DFT results

Formula  Case  Functional  Remark  Result
amorphous Ga-Zn oxide (Ga:Zn = 1:2)  O atom (bonded to 1 Ga and 2 Zn; 3.96 Å from the defect) at interstitial H (charge -1; as H on metal; nearest metals Zn at 1.7 Å, Zn at 1.7 Å, Zn at 2.6 Å, Ga at 2.7 Å and Zn at 2.7 Å)  LAK on r2SCAN geometries  such values missed their lab check; a learned potential made the glass; usually not the lowest form at this charge  ¹⁷O quadrupolar coupling constant C_Q 3.36 MHz
a-GaZnO (Ga:Zn = 1:1)  O atom (neighbours Ga at 1.83 Å (which has 4 O), Ga at 1.87 Å (4 O), Ga at 2.18 Å (6 O); 2.01 Å from the defect) at an O vacancy (charge +2; the missing O was bonded to 2 Ga and 1 Zn; nearest metals Zn at 1.6 Å, Ga at 2.2 Å, Ga at 2.6 Å, Zn at 3.2 Å and Ga at 3.3 Å)  r2SCAN  such values missed their lab check; a learned potential made the glass; includes a lasting rearrangement of the glass  ¹⁷O quadrupolar coupling constant C_Q 4.85 MHz; quadrupolar asymmetry parameter ηQ 0.76
amorphous In-Ga-Zn oxide (In:Ga:Zn = 3:2:1)  O atom (bonded to 1 In, 2 Ga and 1 Zn; 4.00 Å from the defect) at an O vacancy holding two H (charge +2; as one H on metal and a hydroxyl; the missing O was bonded to 2 In and 1 Ga; nearest metals In at 2.0 Å, In at 2.1 Å, Ga at 2.8 Å, Ga at 3.0 Å and Ga at 3.4 Å)  r2SCAN  such values missed their lab check; a learned potential made the glass  ¹⁷O quadrupolar coupling constant C_Q -3.50 MHz; quadrupolar asymmetry parameter ηQ 0.56
amorphous mixed oxide of indium, gallium and zinc in the atomic proportions 1:2:1  O atom (bonded to 3 Ga; 2.66 Å from the defect) at an O vacancy (charge 0; the missing O was bonded to 1 In, 1 Ga and 1 Zn; nearest metals Ga at 1.6 Å, Zn at 1.8 Å, In at 2.5 Å, Zn at 3.2 Å and Ga at 3.3 Å)  LAK on r2SCAN geometries  such values missed their lab check; a learned potential made the glass  ¹⁷O quadrupolar coupling constant C_Q 4.67 MHz
amorphous Ga-Zn oxide (Ga:Zn = 5:1)  O atom (bonded to 2 Ga and 1 Zn; 2.40 Å from the defect) at an O vacancy holding one H (charge -1; as H on metal; the missing O was bonded to 3 Ga and 1 Zn; nearest metals Ga at 1.6 Å, Ga at 1.7 Å, Ga at 2.3 Å, Zn at 2.6 Å and Ga at 3.4 Å)  HSE06 on r2SCAN geometries  such values missed their lab check; a learned potential made the glass; metals trap two of the electrons  ¹⁷O quadrupolar coupling constant C_Q 4.93 MHz
amorphous In-Ga oxide (In:Ga = 1:5)  O atom (of a hydroxyl; neighbours Ga at 2.00 Å (which has 5 O), In at 2.17 Å (6 O), In at 2.43 Å (5 O); H at 0.981 Å; 0.98 Å from the defect) at an O vacancy holding two H (charge +2; as one H on metal and a hydroxyl; the missing O was bonded to 3 Ga; nearest metals Ga at 1.9 Å, Ga at 2.2 Å, Ga at 2.3 Å, In at 3.5 Å and Ga at 3.7 Å)  r2SCAN  such values missed their lab check; a learned potential made the glass  ¹⁷O quadrupolar coupling constant C_Q 5.20 MHz; quadrupolar asymmetry parameter ηQ 0.75
a-InGaO (In:Ga = 1:1)  O atom (bonded to 2 In and 1 Ga; 2.94 Å from the defect) at interstitial H (charge -1; as a hydroxyl; nearest metals Ga at 2.3 Å, Ga at 2.5 Å, In at 2.6 Å, Ga at 2.6 Å and In at 2.9 Å)  r2SCAN  such values missed their lab check; a learned potential made the glass; metals trap two of the electrons, and in HSE06 such forms are almost never as stable as charge +1; includes a lasting rearrangement of the glass  ¹⁷O quadrupolar coupling constant C_Q 5.85 MHz; quadrupolar asymmetry parameter ηQ 0.08
a-GaZnO (Ga:Zn = 1:5)  O atom (bonded to 1 Ga and 3 Zn; 3.59 Å from the defect) at an O vacancy (charge +2; the missing O was bonded to 4 Zn; nearest metals Zn at 2.0 Å, Zn at 2.2 Å, Zn at 2.6 Å, Zn at 2.9 Å and Zn at 3.3 Å)  HSE06 on r2SCAN geometries  such values missed their lab check; a learned potential made the glass  ¹⁷O quadrupolar coupling constant C_Q 1.87 MHz
amorphous In-Zn oxide (In:Zn = 1:2)  O atom (bonded to 2 In and 2 Zn; 2.90 Å from the defect) at an O vacancy with one H 3.9 Å away (charge -1; as H on metal; the missing O was bonded to 1 In and 3 Zn; the metals nearest to the vacant site are In at 1.7 Å, Zn at 1.8 Å, In at 2.4 Å, In at 2.5 Å and Zn at 3.2 Å)  LAK on r2SCAN geometries  such values missed their lab check; a learned potential made the glass; it may ionize in a larger cell; metals trap two of the electrons, and in HSE06 such forms are almost never as stable as charge +1; includes a lasting rearrangement of the glass  ¹⁷O quadrupolar coupling constant C_Q -2.63 MHz
a-InGaO (In:Ga = 1:2)  O atom (bonded to 1 In and 2 Ga; 2.84 Å from the defect) at interstitial H (charge -1; as H on metal; nearest metals In at 1.7 Å, In at 2.3 Å, Ga at 3.0 Å, In at 3.1 Å and Ga at 3.1 Å)  HSE06 on r2SCAN geometries  such values missed their lab check; a learned potential made the glass; usually not the lowest form at this charge  ¹⁷O quadrupolar coupling constant C_Q 5.32 MHz
amorphous mixed oxide of indium, gallium and zinc in the atomic proportions 10:1:1  O atom (bonded to 1 In, 1 Ga and 1 Zn at 1.84 to 2.14 Å), defect-free quenched configuration #5  r2SCAN  such values missed their lab check; a learned potential made the glass; the sign means little, as η is near 1  ¹⁷O quadrupolar coupling constant C_Q 3.66 MHz; quadrupolar asymmetry parameter ηQ 0.95
amorphous mixed oxide of indium, gallium and zinc in the atomic proportions 2:1:3  O atom (bonded to 3 In and 1 Zn at 1.98 to 2.27 Å), defect-free quenched configuration #5  HSE06 on r2SCAN geometries  such values missed their lab check; a learned potential made the glass  ¹⁷O quadrupolar coupling constant C_Q -2.67 MHz
amorphous In-Ga-Zn oxide (In:Ga:Zn = 3:1:2)  O atom (bonded to 2 In, 1 Ga and 1 Zn; to 1 In, 1 Ga and 1 Zn without the defect; 2.54 Å from the defect) at an O vacancy holding two H (charge 0; as two H on metals; the missing O was bonded to 1 In and 2 Zn; nearest metals Zn at 2.0 Å, In at 2.0 Å, Zn at 2.3 Å, In at 3.2 Å and Ga at 3.5 Å)  r2SCAN  such values missed their lab check; a learned potential made the glass  ¹⁷O quadrupolar coupling constant C_Q 3.77 MHz; quadrupolar asymmetry parameter ηQ 0.33
amorphous In-Zn oxide (In:Zn = 2:1)  O atom (bonded to 3 In and 1 Zn at 2.10 to 2.23 Å), defect-free, quenched sample 3  r2SCAN  such values missed their lab check; a learned potential made the glass  ¹⁷O quadrupolar coupling constant C_Q -2.15 MHz; quadrupolar asymmetry parameter ηQ 0.47
a-InZnO (In:Zn = 5:1)  O atom (bonded to 3 In and 1 Zn; 2.76 Å from the defect) at interstitial H (charge +1; as a hydroxyl; nearest metals Zn at 2.4 Å, In at 2.6 Å, In at 2.7 Å, In at 2.8 Å and Zn at 2.8 Å)  r2SCAN  such values missed their lab check; a learned potential made the glass  ¹⁷O quadrupolar coupling constant C_Q 3.08 MHz; quadrupolar asymmetry parameter ηQ 0.10
a-InGaO (In:Ga = 3:1)  O atom (bonded to 3 In and 1 Ga; 3.46 Å from the defect) at interstitial H (charge -1; as a hydroxyl; nearest metals In at 2.5 Å, In at 2.6 Å, In at 2.8 Å, In at 3.0 Å and In at 3.3 Å)  LAK on r2SCAN geometries  such values missed their lab check; a learned potential made the glass; it may ionize in a larger cell; metals trap two of the electrons, and in HSE06 such forms are almost never as stable as charge +1  ¹⁷O quadrupolar coupling constant C_Q 1.75 MHz
amorphous mixed oxide of indium, gallium and zinc in the atomic proportions 4:1:1  O atom (bonded to 3 In; 2.84 Å from the defect) at an O vacancy (charge 0; the missing O was bonded to 4 In; nearest metals In at 1.6 Å, In at 1.9 Å, In at 2.0 Å, In at 2.7 Å and In at 3.6 Å)  LAK on r2SCAN geometries  such values missed their lab check; a learned potential made the glass  ¹⁷O quadrupolar coupling constant C_Q 3.92 MHz
amorphous mixed oxide of indium, gallium and zinc in the atomic proportions 2:3:1  O atom (bonded to 2 Ga and 1 Zn; 2.02 Å from the defect) at interstitial H (charge +1; as a hydroxyl; nearest metals Ga at 2.6 Å, In at 2.7 Å, In at 2.7 Å, Zn at 3.2 Å and Ga at 3.2 Å)  HSE06 on r2SCAN geometries  such values missed their lab check; a learned potential made the glass; includes a lasting rearrangement of the glass  ¹⁷O quadrupolar coupling constant C_Q 3.88 MHz
amorphous In2O3  O atom (bonded to 4 In; 3.02 Å from the defect) at an O vacancy with one H 2.6 Å away (charge -1; as H on metal; the missing O was bonded to 4 In; the metals nearest to the vacant site are In at 1.8 Å, In at 2.1 Å, In at 2.3 Å, In at 3.0 Å and In at 3.9 Å)  HSE06 on r2SCAN geometries  such values missed their lab check; a learned potential made the glass; it may ionize in a larger cell; metals trap two of the electrons, and in HSE06 such forms are almost never as stable as charge +1  ¹⁷O quadrupolar coupling constant C_Q 5.69 MHz
amorphous-phase Ga2O3  O atom (bonded to 2 Ga; to 3 Ga without the defect; 1.47 Å from the defect) at interstitial H (charge -1; as a hydroxyl; nearest metals Ga at 2.4 Å, Ga at 2.5 Å, Ga at 2.6 Å, Ga at 2.6 Å and Ga at 2.9 Å)  HSE06 on r2SCAN geometries  such values missed their lab check; a learned potential made the glass; metals trap two of the electrons; includes a lasting rearrangement of the glass  ¹⁷O quadrupolar coupling constant C_Q -6.14 MHz
amorphous mixed oxide of indium, gallium and zinc in the atomic proportions 1:4:1  O atom (bonded to 1 In and 2 Ga; 3.64 Å from the defect) at interstitial H (charge +1; as a hydroxyl; nearest metals Ga at 2.5 Å, Ga at 2.5 Å, Ga at 2.8 Å, Ga at 2.8 Å and In at 3.0 Å)  HSE06 on r2SCAN geometries  such values missed their lab check; a learned potential made the glass  ¹⁷O quadrupolar coupling constant C_Q 4.92 MHz
amorphous In-Ga-Zn oxide (In:Ga:Zn = 3:1:1)  O atom (bonded to 1 In and 2 Zn; to 2 In and 2 Zn without the defect; 3.85 Å from the defect) at interstitial H (charge -1; as a hydroxyl; nearest metals Ga at 2.4 Å, Zn at 2.5 Å, In at 2.6 Å, In at 2.8 Å and In at 2.9 Å)  LAK on r2SCAN geometries  such values missed their lab check; a learned potential made the glass; it may ionize in a larger cell; metals trap two of the electrons, and in HSE06 such forms are almost never as stable as charge +1; includes a lasting rearrangement of the glass; the sign means little, as η is near 1  ¹⁷O quadrupolar coupling constant C_Q 1.73 MHz
amorphous mixed oxide of indium, gallium and zinc in the atomic proportions 1:1:2  O atom (bonded to 2 Ga and 1 Zn; 3.66 Å from the defect) at an O vacancy with one H 3.1 Å away (charge -1; as H on metal; the missing O was bonded to 2 Ga and 1 Zn; the metals nearest to the vacant site are In at 1.8 Å, Zn at 2.1 Å, Ga at 2.7 Å, In at 3.0 Å and Ga at 3.1 Å)  LAK on r2SCAN geometries  such values missed their lab check; a learned potential made the glass; it may ionize in a larger cell; metals trap two of the electrons, and in HSE06 such forms are almost never as stable as charge +1  ¹⁷O quadrupolar coupling constant C_Q 4.60 MHz
amorphous In-Zn oxide (In:Zn = 1:5)  O atom (bonded to 4 Zn; 3.02 Å from the defect) at interstitial H (charge +1; as a hydroxyl; nearest metals Zn at 2.3 Å, Zn at 2.4 Å, Zn at 2.6 Å, Zn at 2.7 Å and Zn at 2.8 Å)  r2SCAN  such values missed their lab check; a learned potential made the glass; includes a lasting rearrangement of the glass; the sign means little, as η is near 1  ¹⁷O quadrupolar coupling constant C_Q -3.31 MHz; quadrupolar asymmetry parameter ηQ 0.91
a-InZnO (In:Zn = 1:3)  O atom (bonded to 1 In and 3 Zn; to 4 Zn without the defect; 3.24 Å from the defect) at interstitial H (charge -1; as a hydroxyl; nearest metals Zn at 2.2 Å, Zn at 2.4 Å, Zn at 2.5 Å, Zn at 2.5 Å and Zn at 2.6 Å)  r2SCAN  such values missed their lab check; a learned potential made the glass; it may ionize in a larger cell; metals trap two of the electrons, and in HSE06 such forms are almost never as stable as charge +1; the sign means little, as η is near 1  ¹⁷O quadrupolar coupling constant C_Q 2.20 MHz; quadrupolar asymmetry parameter ηQ 0.95
amorphous mixed oxide of indium, gallium and zinc in the atomic proportions 2:1:1  O atom (bonded to 3 In and 1 Ga at 1.98 to 2.32 Å), defect-free quenched configuration #8  HSE06 on r2SCAN geometries  such values missed their lab check; a learned potential made the glass  ¹⁷O quadrupolar coupling constant C_Q 2.19 MHz
amorphous mixed oxide of indium, gallium and zinc in the atomic proportions 2:1:2  O atom (bonded to 1 In, 1 Ga and 1 Zn; 3.16 Å from the defect) at an O vacancy holding one H (charge -1; as H on metal; the missing O was bonded to 2 In and 2 Zn; nearest metals In at 2.0 Å, Zn at 2.0 Å, In at 2.1 Å, Zn at 2.3 Å and Ga at 3.4 Å)  LAK on r2SCAN geometries  such values missed their lab check; a learned potential made the glass; it may ionize in a larger cell; metals trap two of the electrons, and in HSE06 such forms are almost never as stable as charge +1  ¹⁷O quadrupolar coupling constant C_Q 4.49 MHz
a-InZnO (In:Zn = 1:1)  O atom (bonded to 4 In; 3.17 Å from the defect) at an O vacancy holding one H (charge +1; as H on metal; the missing O was bonded to 3 In and 1 Zn; nearest metals Zn at 1.8 Å, In at 2.2 Å, In at 2.3 Å, In at 2.8 Å and In at 2.9 Å)  LAK on r2SCAN geometries  such values missed their lab check; a learned potential made the glass  ¹⁷O quadrupolar coupling constant C_Q -3.34 MHz
low-density amorphous InGaZnO4 (5.24 g/cm³)  O atom (bonded to 1 In, 1 Ga and 1 Zn; to 2 In, 1 Ga and 1 Zn without the defect; 2.91 Å from the defect) at interstitial H (charge +1; as a hydroxyl; nearest metals Ga at 2.4 Å, In at 2.6 Å, Zn at 2.7 Å, Ga at 2.9 Å and Zn at 3.4 Å)  LAK on r2SCAN geometries  such values missed their lab check; a learned potential made the glass  ¹⁷O quadrupolar coupling constant C_Q 3.79 MHz
a-InGaO (In:Ga = 2:1)  O atom (bonded to 3 In; 3.27 Å from the defect) at an O vacancy (charge 0; the missing O was bonded to 1 In and 2 Ga; nearest metals Ga at 1.7 Å, Ga at 2.0 Å, In at 2.4 Å, In at 2.9 Å and Ga at 3.7 Å)  HSE06 on r2SCAN geometries  such values missed their lab check; a learned potential made the glass; it may ionize in a larger cell  ¹⁷O quadrupolar coupling constant C_Q 5.95 MHz
a-GaZnO (Ga:Zn = 2:1)  O atom (bonded to 2 Ga and 1 Zn; 3.73 Å from the defect) at an O vacancy (charge 0; the missing O was bonded to 3 Ga; nearest metals Ga at 1.6 Å, Ga at 1.7 Å, Zn at 3.4 Å, Zn at 3.4 Å and Ga at 3.5 Å)  LAK on r2SCAN geometries  such values missed their lab check; a learned potential made the glass; includes a lasting rearrangement of the glass  ¹⁷O quadrupolar coupling constant C_Q 4.33 MHz
amorphous mixed oxide of indium, gallium and zinc in the atomic proportions 5:1:6  O atom (bonded to 1 In, 1 Ga and 2 Zn at 1.85 to 2.14 Å), defect-free quenched configuration #7  r2SCAN  such values missed their lab check; a learned potential made the glass; the sign means little, as η is near 1  ¹⁷O quadrupolar coupling constant C_Q -1.64 MHz; quadrupolar asymmetry parameter ηQ 0.99